Simulation summary

At the r²SCAN level, ordered Cd$_{0.5}$Zn$_{0.5}$Te$_{0.5}$Se$_{0.5}$ [Cc, No. 9] shows a powder d of 36.5 pm/V, a largest d with pump and harmonic polarised alike of 56.0 pm/V and a Miller ratio of 0.155 pm/V.
At the r²SCAN level, ordered CdTe$_{0.75}$Se$_{0.25}$ [P$\bar{4}$3m, No. 215] shows a powder d of 50.6 pm/V, a largest d with pump and harmonic polarised alike of 69.1 pm/V, a refractive index of 2.706 and a Miller ratio of 0.200 pm/V.